DFT results

BaNi2PtO6 in P312 / r²SCAN / formation energy: -1.40 eV atom⁻¹